First-principles data

With DFT-r2SCAN, we obtain for Ca4Ru6O19 (I23) a largest spin moment within a sphere of 1.34 μB. Calculations on LaIrF7 (P21/c) with DFT-r2SCAN yield a largest spin moment within a sphere of 0.51 μB and a best other order less best altermagnet of -2.0 meV per magnetic atom. With DFT-r2SCAN, we obtain for CuCrZrS4 (Cm) a largest spin moment within a sphere of 2.74 μB. With DFT-r2SCAN, we obtain for MnCoAl12 (Amm2) a largest spin moment within a sphere of 1.22 μB.